MoLi₃O₃F₃ in No. 146 (at 1.5 GPa) was studied in GGA-PBEsol, where its V/N equals 10.0 Å³ per atom.
Sn₂VS₃Se₃ in No. 146 was studied in r²SCAN+D3(BJ)-ATM+SOC, where its V/N equals 23.3 Å³ per atom.
Within r2SCAN meta-GGA, ZnHgCd₂Te₄ in No. 115 is found to have a V/N of 33.6 Å³ per atom.
Within r²SCAN+SOC, Ti3Zn2Ga in P4/mmm (+1.5% biaxial strain in the (001) plane) is found to have a V/N of 15.4 Å³ per atom.
CuIr₂ScB₂ in No. 65 was studied in r²SCAN+D3(BJ)-ATM, where its V/N equals 12.3 Å³ per atom.
NiIn₂AgSb₂ in No. 22 was studied in r²SCAN+rVV10, where its V/N equals 20.9 Å³ per atom.
Within GGA-PBEsol, MoWTa₂ in No. 99 is found to have a V/N of 16.5 Å³ per atom.
ZnCdSe₂ in No. 26 was studied in GGA-PBEsol, where its V/N equals 25.1 Å³ per atom.